Calculated properties

Ba3Ni2O6 (space group I4/mmm, #139), (100) in-plane biaxial strain of -2.4% by GGA-PBEsol -> density of states within about 0.4 eV of the Fermi level 0.616 states/eV per atom, spin polarisation near the Fermi level 1.64 %, largest spin moment on one atom 0.369 μB
B8 beryllium selenide, at 6 gigapascals by HLE16 -> mean electron mass 0.40 electron masses
GdCuO2 (space group P63/mmc, #194) by r²SCANh -> theoretical band gap 3.6 eV
Co2PdPtNi5 (space group P1, #1) by GGA-PBEsol (remark: doubtful: it relaxed to a cell whose proportions differ from the given one's by over 8%) -> net moment 0.8 μB per atom
TiSeO (space group P31, #144) by r²SCAN -> shear modulus (Hill average) 9.09 GPa, Young's modulus (Hill average) 23.30 GPa, elastic constant C11 28.67 GPa, elastic constant C12 13.04 GPa, elastic constant C13 10.04 GPa
ordered Cd0.5Hg0.25Zn0.25Se0.25Te0.75 (space group Pmm2, #25) by GGA-PBEsol -> density 6.340 g/cm³, mean distance to the nearest neighbour 2.641 Å, lattice constant a 4.449 Å, lattice constant b 8.895 Å, lattice constant c 6.304 Å, mean distance from the Cd site to its 4 nearest neighbours 2.761 Å
MgZrIrCo (space group P42/mmc, #131) by TASK -> theoretical band gap 0.0 eV
HfZr2N (space group Cmmm, #65) by HSE (remark: doubtful: it includes the strain energy of another functional's geometry) -> energy of formation -1.0 eV per atom
Ti3SbO2 (space group P-3m1) by r²SCAN -> lattice constant a 3.082 Å, lattice constant c 9.371 Å, density 6.404 g/cm³, mean distance to the nearest neighbour 2.264 Å, shortest distance from O to its first shell of neighbours 2.115 Å, longest distance from O to its first shell of neighbours 2.159 Å
Sr6IrO (space group P-31m, #162), uniaxial strain ε = -0.8% along [0001] by PET-OMAD-S (machine-learned potential) -> energy relative to the unstrained cell 0.397 meV/atom, uniaxial stress, positive in tension -0.419 GPa
HfZn3AlGa2 (space group C2/c) by r²SCAN+SOC (remark: doubtful: it includes the strain energy of another functional's geometry) -> energy relative to the C2/m order with 67% unlike pairs 1.317 meV/atom
MgMnMo2O8 (space group P2, #3), +1% (010) biaxial strain, out-of-plane dimension fixed by HSE -> net moment 0.4 μB per atom